Simulation summary

We ran r2SCAN+D3(BJ) on NbW₃Se₂S₆ [Pm] (remark: doubtful: the cell and its end members may not have kept one structure) and found that its energy relative to the composition-weighted average of NbW₃Se₈ and NbW₃S₈ in their Pm forms is -7.820 meV atom⁻¹.
When NbW₃Se₃S₅ [Pm] is calculated with rev-vdW-DF2 (remark: doubtful: the cell and its end members may not have kept one structure), the energy relative to the composition-weighted average of NbW₃Se₈ and NbW₃S₈ in their Pm forms is -3.842 meV atom⁻¹.